Calculated properties

Compound	System	Theory	Mean Bader charge of Ga [e]	Mean Bader charge of Nd [e]	Mean Bader charge of N [e]
layered hexagonal (held flat) GaN with Nd on 25% of the cation sites	stress-free, one quasi-random Ga36Nd12N48 cell	r²SCAN+rVV10	1.62	1.89	-1.68